Calculated properties

Compound & Symmetry & Case & Method & Remark & Result \\
\hline
reaction Ir(EtCp)(CO)2* → Ir(EtCp)(CO)* + CO* on Ir(111) precovered with 1.9 (EtCp) per nm² & - & A = 1.61 nm² & harmonic transition-state theory on RPBE//rev-vdW-DF2 & an adsorbate's ring lies on the surface, and has nearly left its metal; may be too fast, as any rise to the separated fragments isn't counted; the reactant is unbound in this method, so this means little & decadic logarithm of the forward rate coefficient in s⁻¹ at 200 °C 9.6; decadic logarithm of the forward rate coefficient in s⁻¹ at 300 °C 10.3; decadic logarithm of the forward rate coefficient in s⁻¹ at 400 °C 10.7 \\
silanol-terminated SiO2(101) in the α-cristobalite structure, α_OH = 4.9 OH/nm² (single silanols only) & - & reaction O-VO(OiPr)2* + H → O-VO(OiPr)(OCMe2)* + H2 (hydrogen abstraction by a radical; following O-H* + VO(OiPr)3 → O-VO(OiPr)2* + iPrOH; the grafted V is bonded to one O of the surface), surface supercell of 1.63 nm² & transition-state theory on HSE06-D3(BJ)//r2SCAN+rVV10 & not checked against measurements & lg(r/s⁻¹) per free surface site, gas → TS, 1 Torr, 100 °C 4.9; lg(r/s⁻¹) per free surface site, gas → TS, 1 Torr, 200 °C 5.1; lg(r/s⁻¹) per free surface site, gas → TS, 1 Torr, 300 °C 5.2; lg(r/s⁻¹) per free surface site, gas → TS, 1 Torr, 400 °C 5.2 \\
reaction Al(CH3CH(CH2)CH3)3Cl* + Cu* → Al(CH3CH(CH2)CH3)2Cl* + Cu(CH3CH(CH2)CH3)* on Al/Cu-terminated η2-CuAl(001) (axes b < c < a) & - & - & rev-vdW-DF2 & this method missed its lab check; only an estimate, as no saddle converged & transition-state energy relative to the separately adsorbed reactants 0.64 eV \\
interstitial O near the interface of SiO2 on 4H-SiC(11-20) & - & 0.6 Å into the amorphous SiO2 from interface 1, bonded to 2 Si at charge +2, bonded to 2 Si at charge -2 & HSE06 & one site in one model; the defect moves or rebonds away from this site & net spin polarization N↑ − N↓ in charge state +2 0.00 μ_B; shortest bond length of the O atom, to Si, charge state +2 1.622 Å; IAO-based partial atomic charge on O at total charge +2 -0.88 e \\
MoO2Cl2 on the Si-terminated tetragonal MoSi2(112) surface at an initial Cl coverage of 4.8 atoms/nm² & - & A = 1.24 nm² & r2SCAN+rVV10//rev-vdW-DF2 & the same calculation in rev-vdW-DF2 missed its lab check on clean surfaces; the surface itself rearranges; the layer rearranges into a higher form than its reference, and a lower one may exist & adsorption energy (negative values indicate binding) -2.55 eV \\
monoclinic HfO2(010) between TiN(001) electrodes with 3.7 more O per nm² & - & Ti atom (bonded to 2 N at 1.86 Å and 2 O at 1.87 Å; 1.8 Å from the defect's centre; 0.9 Å outside the electrode's outer plane) at a Ti vacancy (in the electrode's outer plane) in a stack & PBEsol ΔSCF on r2SCAN geometries & atoms' shifts narrowly missed their lab check; one small model of the interface; includes a wider rearrangement of the stack; atoms move off their sites & Ti 2p3/2 XPS peak position in binding energy (E_F = 0, calibrated to one measured peak) 456.24 eV; E_B(Ti 2p) − mean E_B(Ti 2p, defect-free electrode interior) 0.81 eV; Ti 2p ΔBE (initial-state part, ref. mean BE inside the electrode without the defect) 0.30 eV; Ti 2p final-state shift vs. the mean peak position in the electrode interior in the absence of the defect 0.51 eV \\
Al(C2H5)2(MeCp) adsorbed on Al-terminated D023-ZrAl3(110) & - & - & detailed balance with unit sticking on rev-vdW-DF2 & this method missed its lab check on binding energies; some starts fell apart, so it may be short-lived & desorption rate constant at 200 °C, log10(k/s⁻¹) 5.8; desorption rate constant at 300 °C, log10(k/s⁻¹) 8.0; desorption rate constant at 400 °C, log10(k/s⁻¹) 9.5 \\
a-Ga-Zn-O (cation ratio Ga:Zn = 1:2) & - & Ga atom (with a share of the trapped electrons; neighbours O at 1.90, 1.91 and 1.93 Å; nearest metal Zn at 2.60 Å; 5.35 Å from the defect) at interstitial H (charge -1; as a hydroxyl; nearest metals Zn at 2.5 Å, Zn at 2.6 Å, Ga at 2.7 Å, Zn at 2.7 Å and Ga at 2.7 Å) & r²SCAN & not checked against measurements; a learned potential made the glass; metals trap two of the electrons, and in HSE06 such forms are almost never as stable as charge +1; includes a lasting rearrangement of the glass; without the cell's charged background, about 0.2 eV higher per unit of positive charge; with the core hole its sign may differ & initial-state Ga 1s binding energy relative to the average for gallium in the defect-free film 0.02 eV; ΔE_B(Ga 1s, initial state) with respect to the same site in the defect-free cell 0.15 eV \\
amorphous In2O3 & - & In atom (with a share of the trapped electrons; neighbours O at 2.04, 2.07, 2.09 and 2.12 Å; nearest metal In at 3.14 Å; 5.09 Å from the defect) at interstitial H (charge -1; as a hydroxyl; nearest metals In at 2.5 Å, In at 2.7 Å, In at 2.9 Å, In at 2.9 Å and In at 3.1 Å) & r²SCAN & such values missed their lab check, which had only other elements; a learned potential made the glass; the structure isn't a minimum in HSE06; it may ionize in a larger cell; metals trap two of the electrons, and in HSE06 such forms are almost never as stable as charge +1; the sign means little, as η is near 1 & ¹¹⁵In quadrupolar coupling constant C_Q -138 MHz; quadrupolar asymmetry parameter η_Q 0.91 \\
the first transition state in the aqueous cleavage of the Ge-Si bond of Ge(SiH3)(OH)2-SiH3 (a cluster model of SiGe) by OH⁻ & - & no further explicit waters, etchant at 1 mol/L, associative path; at this point: Ge-O forms and H transfer & B3LYP-D4/C-PCM & - & Ge–Si(leaving group) distance 2.401 Å; modulus of the imaginary frequency ω_i 69 cm-1; length of the forming Ge–O bond 2.787 Å; bond angle between the attacking and departing groups 80 ° \\
β-phase Ga2O3 (010) facet with a hydroxyl layer of 5.8 terminally bound and 5.8 bridge-bonded OH per nm² & - & surface O atom (bonded to H and Ga, and to Si of the adsorbate; donating an H bond to O; 0.2 Å above the adsorbate-free surface's top heavy atom) beside the adsorbed product of the step O-H* + Si2Cl6 → O-Si(SiCl3)Cl2* + HCl (SiCl3 = trichlorosilyl), 0.73 nm⁻² coverage & PBEsol ΔSCF on r2SCAN+rVV10 geometries & its lab check passed, but had no case like this; the product may have lower forms & binding energy E_b of the oxygen 1s level with respect to the vacuum level of the surface without adsorbates (calibrated to one measured line) 537.16 eV; O 1s binding energy shift relative to the substrate peak 1.39 eV \\
iridium monosilicide (IrSi) & Pnma, #62 & interstitial S (S_{i}) diffusion, S kicks out Si and occupies its site en route, parallel to [001], the direction of fastest transport, in 1 bar S2, dilute-solution approximation, ignoring compound precipitation & PBEsol + harmonic transition-state theory on rescaled r2SCAN geometries and vibrations & not checked against measurements; one saddle of the network is mostly a move of host atoms, with an assumed prefactor & log₁₀ of the permeability Φ (atoms m⁻¹ s⁻¹) at 100 °C -33.5; log₁₀ of the permeability Φ (atoms m⁻¹ s⁻¹) at 400 °C -10.9; log₁₀ of the permeability Φ (atoms m⁻¹ s⁻¹) at 800 °C -0.4 \\